| crystal | symmetry | system | method | remark | result |
|---|---|---|---|---|---|
| NiAs-type CuSn | P6₃/mmc, #194 | - | GGA-PBE | - | density of states within about 0.2 eV of the Fermi energy 0.333 states/eV per atom; average Fermi velocity 11.05 10⁵ m/s |
| AuPdSi2 | Cmcm | - | optB88-vdW | - | density of states within about 0.2 eV of the Fermi energy 0.389 states/eV per atom |
| GePbC | P3m1, #156 | - | GGA-PBEsol | - | density of states within about 0.2 eV of the Fermi energy 0.321 states/eV per atom |
| CrB-type CaSi | Cmcm | - | revPBE | - | density of states within about 0.2 eV of the Fermi energy 0.442 states/eV per atom |
| CaHfNi2C2 | P-4m2 | -2% biaxial strain in the (001) plane | AM05 | - | density of states within about 0.2 eV of the Fermi energy 0.422 states/eV per atom; avg. in-plane stress (+ = tension) -8.589 GPa |
| NbSSe | P6₃mc, #186 | - | LDA+SOC | - | density of states within about 0.2 eV of the Fermi energy 0.906 states/eV per atom |
| HfSnTiN₃ | P3m1, #156 | - | GGA-PBE | - | density of states within about 0.2 eV of the Fermi energy 0.096 states/eV per atom; orientationally averaged unscreened plasma frequency 3.754 eV; basal-plane Drude plasma energy ħω_p 4.583 eV; unscreened plasma frequency along c 0.517 eV; orientationally averaged ρλ figure of merit 31.50 10⁻¹⁶ Ω m²; in-plane ρ_0 × λ (⊥ c) 21.15 10⁻¹⁶ Ω m² |
| ordered Ge₀.₅Si₂.₅C | R3m, #160 | - | GGA-PBE | - | density of states within about 0.2 eV of the Fermi energy 0.247 states/eV per atom |
| PtCoOSe | R3m, #160 | +2.25% strain along the [11̄00] axis, no transverse cell relaxation | GGA-PBE | doubtful | density of states within about 0.2 eV of the Fermi energy 0.444 states/eV per atom |
| FeCoNi₂ | Fm3̄m, #225 | - | r²SCAN+rVV10 | - | density of states within about 0.2 eV of the Fermi energy 0.827 states/eV per atom; average Fermi velocity 3.919 10⁵ m/s; spin polarization P close to the Fermi level -67.47 %; maximum spin magnetic moment on a single atom 3.071 Bohr magnetons |
| AgCuAl | P3m1, #156 | - | MS2 | - | density of states within about 0.2 eV of the Fermi energy 0.301 states/eV per atom; average Fermi velocity 9.291 10⁵ m/s |
| Pb₂Ni₂Te₅ | P3̄m1, #164 | - | rVV10 | - | density of states within about 0.2 eV of the Fermi energy 0.593 states/eV per atom |